DFT results

polar orthorhombic HfO₂ (Pca2₁, #29), titanium–hydrogen complex (Ti_Hf–Hᵢ), charge -3, spin 1, about C1 symmetry, nucleus: Hf with 7 O at 2.04 to 2.28 Å, 3.51 Å from the atom with the most spin
functional: DD-PBE0 on HSE06 geometries
remark: hardly checked against measurements for such a metal; the electron may be partly the host's own; the isotropic part lacks core polarization
¹⁷⁷Hf isotropic hyperfine parameter a_iso: 2.33 MHz
dipolar ¹⁷⁷Hf hyperfine coupling constant T (A∥ = a_iso + 2T): 0.13 MHz

HfSiO4 (I41/amd), Y on Hf's site next to Y on Hf's site, charge 0, spin 1, about C2h symmetry, nucleus: Hf with 8 O at 2.10 to 2.30 Å, 4.14 Å from the atom with the most spin, mean of 2 alike
functional: PBEsol on HSE06 geometries
remark: the isotropic part lacks core polarization
¹⁷⁷Hf isotropic hyperfine parameter a_iso: -1.12 MHz
dipolar ¹⁷⁷Hf hyperfine coupling constant T (A∥ = a_iso + 2T): 0.11 MHz

InGaZnO₄ (P2/m, #10), hafnium–lithium complex (Hf_In–Li_Zn), Ga and Zn ordered in rows, charge +1, spin 1/2, on the In site with 6 O at a mean 2.19 Å, about C1 symmetry, nucleus: Hf with 7 O at 2.05 to 2.36 Å, part of the defect, 4.34 Å from the atom with the most spin
functional: PBEsol on HSE06 geometries
remark: the isotropic part lacks core polarization
¹⁷⁷Hf isotropic hyperfine parameter a_iso: -1.91 MHz
dipolar ¹⁷⁷Hf hyperfine coupling constant T (A∥ = a_iso + 2T): 0.10 MHz

ordered Hf₀.₅Zr₀.₅O₂ (Pc, #7), tantalum–hydrogen complex (Ta_Hf–Hᵢ), polar orthorhombic phase, Hf and Zr in alternate (001) planes, charge +1, spin 1/2, about C1 symmetry, nucleus: Hf with 7 O at 2.08 to 2.21 Å and 1 H at 2.44 Å, 3.85 Å from the atom with the most spin
functional: PBEsol on HSE06 geometries
remark: hardly checked against measurements for such a metal; this charge is never the stable one; the isotropic part lacks core polarization
¹⁷⁷Hf isotropic hyperfine parameter a_iso: 2.75 MHz
dipolar ¹⁷⁷Hf hyperfine coupling constant T (A∥ = a_iso + 2T): 0.49 MHz

c-In₂O₃, hafnium–vacancy complex (Hf_In–V_In), charge -1, spin 1/2, on the In site with 6 O at a mean 2.18 Å and the In site with 6 O at a mean 2.19 Å, about C1 symmetry, nucleus: Hf with 6 O at 1.97 to 2.24 Å, part of the defect, 5.39 Å from the atom with the most spin
functional: r2SCAN on HSE06 geometries
remark: this charge is never the stable one; the isotropic part lacks core polarization
¹⁷⁷Hf isotropic hyperfine parameter a_iso: -0.12 MHz
dipolar ¹⁷⁷Hf hyperfine coupling constant T (A∥ = a_iso + 2T): 0.02 MHz

A-type La₂O₃, hafnium–nitrogen complex (Hf_La–N_O), charge +1, spin 1/2, on the O site with 6 La at a mean 2.73 Å, about C1 symmetry, nucleus: Hf with 5 O at 2.04 to 2.19 Å and 1 N at 2.32 Å, part of the defect, 2.32 Å from the atom with the most spin
functional: r2SCAN on HSE06 geometries
remark: this charge is never the stable one; the isotropic part lacks core polarization
¹⁷⁷Hf isotropic hyperfine parameter a_iso: -19.8 MHz
dipolar ¹⁷⁷Hf hyperfine coupling constant T (A∥ = a_iso + 2T): 0.32 MHz